Computed values

- La2 O10 Ti3 Tl2 (001) surface (I4/mmm): r2SCAN+U+rVV10 IP 4.91 eV
- Be1 S4 Zn3 (102) surface (I-42m): r2SCAN IP 6.44 eV
- MgBe3O4 (I-42m), (102) surface: r2SCAN IP 6.49 eV
- Ag7 Bi8 Cs1 F32 (111) surface (I4/mmm): r2SCAN IP 6.24 eV
- O5 Pa1 V1 (031) surface (Pbcm): r2SCAN IP 7.14 eV
- Os1 P4 Si2 (102) surface (P2<sub>1</sub>): r2SCAN IP 5.31 eV
- Zn2SnSiN4 (Pc), (010) surface: r2SCAN+rVV10 IP 5.15 eV
- Cs1 La2 Sb1 Te2 (0001) surface (P-3m1): r2SCAN+rVV10 IP 1.64 eV
- Al4 K1 Na3 Te6 (10-1) surface (C2/m): r2SCAN IP 4.51 eV
- sulvanite-type Cu<sub>3</sub>NbS<sub>4</sub> (100) surface: r2SCAN IP 4.81 eV
- Ca6Ag2SnTe3 (C2/m), (131) surface: r2SCAN+rVV10 IP 3.68 eV
- Ge4 Lu7 O20 Tl1 (10-1) surface (P-1): r2SCAN IP 7.23 eV